1. sinoite (N2OSi2), -2% uniaxial strain parallel to [100]: PBE E_strain 4.345 meV atom⁻¹, σ (uniaxial, tension positive) -5.474 GPa
2. AsRbSe2Sr3 (space group #123), -3% biaxial (001) strain at constant perpendicular cell length: PET-OMat-S (machine-learned potential) E_strain 14.99 meV atom⁻¹, average in-plane stress (σxx + σyy)/2 (tensile > 0) -2.335 GPa
3. Cu2S4ZnZr (space group #121), -1.5% uniaxial strain parallel to [001]: PBEsol E_strain 0.550 meV atom⁻¹, σ (uniaxial, tension positive) -0.563 GPa
4. Li16N8Nb2O (space group #148), (0001) in-plane biaxial strain of +0.8%: PBE E_strain 0.484 meV atom⁻¹, average in-plane stress (σxx + σyy)/2 (tensile > 0) 1.233 GPa
5. Co4NbTi (space group #216), (110) in-plane biaxial strain of +3%: PET-MAD-S 1.6 (machine-learned potential) E_strain 24.37 meV atom⁻¹, average in-plane stress (σxx + σyy)/2 (tensile > 0) 10.32 GPa
6. O6PbSrTi2 (space group #225), ε = +1.5% along [111], all other strain components zero: PET-OMAD-S (machine-learned potential) E_strain 2.599 meV atom⁻¹, σ (uniaxial, tension positive) 4.554 GPa
7. HfSe8Ti2Zr (space group #21), -2.25% biaxial (010) strain at constant perpendicular cell length: GFN1-xTB (tight binding) E_strain 15.73 meV atom⁻¹, average in-plane stress (σxx + σyy)/2 (tensile > 0) -5.034 GPa
8. Au (space group Fm-3m), -0.8% uniaxial strain along [001]: PET-OMat-S (machine-learned potential) E_strain -0.023 meV atom⁻¹, σ (uniaxial, tension positive) 0.037 GPa